Within PBE, Ca1 O6 Sr1 Zr2 in Cmmm is found to have a formation energy from the elements of -3.3 eV atom⁻¹. Within r2SCAN+D3(BJ), Cs2 F6 Si1 in Fm-3m (uniaxial [111] strain of -1%) is found to have a calculated minimum vertical band gap of 8.216 eV. Within PBE, Dy3 Ni1 Si2 in Pnma is found to have a formation energy from the elements of -0.7 eV atom⁻¹. CdCoO2 in P-4m2 was studied in PET-OMat-S (machine-learned potential) (remark: not the ground state; without LO-TO splitting), where its highest optical phonon frequency at Γ equals 463 cm⁻¹. lanarkite (Pb2SO5) was studied in PBEsol (remark: doubtful), where its hole eff. mass (directional harmonic avg.) equals 1.748 mₑ. Au2 Cd1 Y1 in Fm-3m (keeping the YAu2In lattice) was studied in WC, where its calculated band-gap energy equals 0.0 eV. Within PBE, O4 Ti1 V1 in I-4m2 (starting from the I-4m2 structure) is found to have a unit-cell parameter a of 3.771 Å, a c lattice constant of 9.577 Å, a calculated density of 3.970 g cm⁻³, a mean nearest-neighbor separation of 1.929 Å and a minimum pair distance r_min around V sites of 1.922 Å. Within optB88-vdW, Mo3 Te8 W1 in Imm2 is found to have a calculated band-gap energy of 0.8 eV. Ge1 S2 Se2 Sn1 in Pm (uniaxial [001] strain of +2.4%) was studied in PET-OMAD-S+D3(BJ) (machine-learned potential), where its V/N equals 21 Å³/atom. Within MACE-MPA-0 (machine-learned potential), Ge1 Mg1 O4 Zn2 in Cm is found to have a lowest zone-centre optic mode frequency (negative when imaginary) of 74.32 cm⁻¹. Within PET-MAD-S 1.6 (machine-learned potential), B20 CoSi in P2_13 (biaxially strained by -2% in the (001) plane) is found to have a lowest zone-centre optic mode frequency (negative when imaginary) of 197.1 cm⁻¹. Within PBE, a 2D slab of Bi1 Sb1 Te3 is found to have an E_vac − E_CBM of 4.4 eV.